Crystal	Space group	experiment	Functional	Bulk elastic modulus [GPa]
iridium silicide Ir3Si	#221	-	SevenNet-l3i5 (machine-learned potential)	346
yttrium gallium aluminum nitride YGaAlN3	#8	-	PET-OMat-S (machine-learned potential)	154
YSc2BN4	I4/mmm	-	PET-OMAD-S (machine-learned potential)	159
lead cadmium selenide PbCd3Se4	#8	-	PET-OMat-S+D3(BJ) (machine-learned potential)	32
AsSbSeTe2	R3m	-	PET-MAD-S 1.6+D3(BJ) (machine-learned potential)	32
hafnium titanium iodide HfTiI8	#5	-	MACE-MPA-0+D3(BJ) (machine-learned potential)	10
YGaN2	P4/mmm	-	PET-OMat-S (machine-learned potential)	146
Ti	#225	Ti (P63/mmc): bulk modulus 107.7 GPa (293 K)	r²SCAN	113